Computed values

[r2SCAN+SOC] Pb2HgS3 (space group C2/m), (100) surface, 6.0 Å film: surface energy = 0.51 J/m2
[DFT (LDA)] Ge3Si6C (space group R3m), (11-20) slab, 7.5 Å slab (remark: doubtful: it includes the strain energy of another functional's geometry): surface energy = 1.10 J/m2
[PET-MAD-S 1.6 (machine-learned potential)] Zr2S (space group P-3m1), (11-20) slab, 7.0 Å slab: surface energy = 1.80 J/m2
[DFT (LDA)] GaAl2PSb2 (space group Imm2), (100) slab, 8.4 Å slab (remark: doubtful: it includes the strain energy of another functional's geometry): surface energy = 0.70 J/m2